[rev-vdW-DF2] reaction Ni(iPr-dad)2* → Ni(iPr-dad)* + iPr-dad* on Al/Ni-terminated NiAl(110) precovered with 7.3 CH3 per nm², 1.64 nm² cell, iPr-dad: 1,4-diisopropyl-1,4-diazabutadiene: nickel-nitrogen distance in the activated complex (bond being broken) = 2.69 Å, ν‡ (magnitude of the imaginary frequency, fixed slab) = 87 cm-1, Bader charge on the adsorbate in the transition state (net) = 0.38 e, ΔE_ZPE‡ for the forward reaction = -0.05 eV